First-principles data

AlLa3 (space group Pm-3m), compare: structure | RPBE against the same structure relaxed again | RPBE energy above the lower-energy polymorph in the attempt's report: 19 meV per atom
NiSc2 (space group Fd-3m), compare: structure | RPBE against the same structure | RPBE energy above the lower-energy polymorph in the attempt's report: 11 meV per atom
CuSe (space group P63mc), compare: structure | RPBE against the same structure relaxed again | RPBE energy above the lower-energy polymorph in the attempt's report: 31 meV per atom